With AM05, we obtain for Sn3P4 in P-43m, No. 215 (+1.6% (111) biaxial strain) an onset of strong absorption (10 per μm) of 1.443 eV, a reflectance at 589 nm of 41.86 %, a refractive index at 589 nm of 4.210, an extinction coefficient at 589 nm of 1.349, a refractive index at 193 nm of 1.082 and an extinction coefficient at 193 nm of 2.312.